La2MnFeO6 (space group R-3) was studied in HSE06, where its maximum site-projected spin moment equals 3.507 μ_B.

Within optPBE-vdW, As3In4Sb (space group R3m, No. 160) is found to have a cell volume per atom of 31.7 Å3/atom.

Within r2SCAN, BaLaNbO6Sr (space group Cm, No. 8) is found to have a cell volume per atom of 15.7 Å3/atom.

CdHg3Te4 (space group Amm2, No. 38) (under +5.4% shear between [001] and [100]) was studied in Stillinger-Weber (force field), where its energy difference ΔE with respect to the unstrained lattice equals 5.817 meV/atom and its shear stress equals 1.018 GPa.

Within r2SCAN, FH4Li5 (space group C2/m, No. 12) is found to have a calculated minimum direct energy gap of 4.871 eV.

hcp Co (space group P63/mmc, No. 194) (under +4.5% shear between [1-100] and [0001]) was studied in EAM (force field), where its lowest zone-center optical phonon frequency (negative if imaginary) equals 127.6 cm^-1.

SrYZn4 (space group Immm, No. 71) was studied in MACE-MPA-0 (machine-learned potential) (remark: without LO-TO splitting), where its highest Γ-point phonon frequency equals 148 cm^-1.

Within rMS-RPBEl, Co2InZn (space group P4/mmm, No. 123) is found to have a calculated energy band gap of 0.00 eV.